Calculated properties

## hexagonal Hf10C6As5 (space group P-6m2, No. 187)
r²SCAN results
E_f: -1.0 eV per atom